| formula | symmetry | functional | average Nb-site bond length (14 nearest neighbors) [Å] |
|---|---|---|---|
| NbMo | C2/m | r2SCAN | 2.977 |